First-principles data

r2SCAN predicts that Y3Pd7 (C2/m) has a plasma frequency of 3.75 eV, a rms Fermi velocity of 5.55 ×10⁵ m/s, a resistivity times mean free path of 20.6 ×10⁻¹⁶ Ω m², a lowest plasma frequency of 3.70 eV, a highest plasma frequency of 3.83 eV and a resistivity times mean free path along best axis of 19.4 ×10⁻¹⁶ Ω m².
r2SCAN+rVV10 gives La2Co3 (P-3m1) a plasma frequency of 3.09 eV, a rms Fermi velocity of 3.53 ×10⁵ m/s, a resistivity times mean free path of 20.7 ×10⁻¹⁶ Ω m², a lowest plasma frequency of 1.58 eV, a highest plasma frequency of 3.62 eV and a resistivity times mean free path along best axis of 15.5 ×10⁻¹⁶ Ω m².